an adjacent Nb-on-W and F-on-Se substitution pair in suspended monolayer 2H-WSe<sub>2</sub> was studied in HSE06 hybrid DFT (remark: a lower bound, as the guest's own compounds aren't counted; not checked against measurements), where its defect formation energy (DFE) for charge state 0 (W-rich, Nb source: bcc Nb, F source: F<sub>2</sub> gas) equals -3.69 eV and its defect formation energy (DFE) for charge state 0 (Se-rich, Nb source: bcc Nb, F source: F<sub>2</sub> gas) equals -4.66 eV.